Calculated properties

Ni1 S4 Ti2 (#12) | DFT (r2SCAN) | rigidity modulus: 57 GPa | E: 138 GPa